Simulation summary

monoclinic hafnium oxide [P2₁/c, no. 14], pair made of S on the O site and a Cu interstitial, charge 0, spin 1/2, on the O site with 3 Hf at a mean 2.08 Å, about C1 symmetry, nucleus: Hf with 7 O at 2.08 to 2.25 Å and 1 Cu at 2.84 Å, 2.84 Å from the atom with the most spin
functional: r2SCAN on HSE06 geometries
remark: this charge is never the stable one
atomic spin population (Voronoi partitioning): 0.076 electrons

4H-silicon carbide, pair made of Cl on the C site and Sc on the Si site, 4H polytype, charge +1, spin 1/2, on the quasi-cubic site of C and the quasi-cubic site of Si, about Cs symmetry, nucleus: Si with 3 C at 1.83 to 1.84 Å, 1 Cl at 2.53 Å and 2 Si at 2.60 to 2.61 Å, with the most spin
functional: PBEsol on HSE06 geometries
atomic spin population (Voronoi partitioning): 0.288 electrons